Formula	Symmetry	System	Functional	Remark	ΔE_sub [eV]
Zr3TaCr8	Cm	Mo substituting for Zr (next to 12 Cr, 3 Ta and 1 Zr), 1 in 9	HSE06	doubtful: it includes the strain energy of another functional's geometry	0.44
Ca2Rh3Zn	R-3m	Li_Zn defect, substitution level 1/4	LDA	doubtful: it includes the strain energy of another functional's geometry	0.89
Mn2Fe3Ni3	P4mm	Cu_Ni defect (next to 4 Fe, 4 Mn and 4 Ni), substitution level 1/12	r²SCAN	doubtful	0.32
SrGe2O5	P-1	Al_Ge defect (site 1 of 3), substitution level 1/8	MACE-MPA-0 (machine-learned potential)	-	-2.46
Heusler ZrAu2In	-	Pt_Au defect, substitution level 1/16	r2SCAN+D3(BJ)-ATM	doubtful	-0.98
MoN	P31c	Zn_Mo defect (site 1 of 2), substitution level 1/24	MS1	doubtful: it includes the strain energy of another functional's geometry	1.72
In6N2PAs3	P1	C substituting for As (site 2 of 3), 1 in 6	PET-OMat-S (machine-learned potential)	-	3.13
Ag3Cu2	P4mm	Pd_Cu defect (site 4 of 4), substitution level 1/16	LDA	doubtful: it includes the strain energy of another functional's geometry	-0.40
Ca3Al2P4	C2/c	Pb_Al defect, substitution level 1/8	PBEsol	-	2.84
BaSiP2O8	C2/m	Sn substituting for P, 1 in 8	HSE06	-	7.84
VN	I4_1md	Mn_V defect, substitution level 1/18	r2SCAN+rVV10	-	2.51
GeSe2	I-42d	Mg_Ge defect, substitution level 1/16	PET-OMat-S (machine-learned potential)	-	-0.09
stannite Cu2HgSnTe4	-	Sb_Sn defect, substitution level 1/4	r²SCAN	doubtful: it includes the strain energy of another functional's geometry	0.87
SrNi4O8	R-3m	Si_Ni defect (site 1 of 2), substitution level 1/8	PBEsol	-	-5.95
Sc6Ag5Bi	C2/m	Nb_Sc defect (next to 6 Ag, 2 Bi and 6 Sc), substitution level 1/12	HSE06	doubtful: it includes the strain energy of another functional's geometry	1.84
3R-AgInO2	-	Te_In defect, substitution level 1/7	r2SCAN+rVV10	-	4.04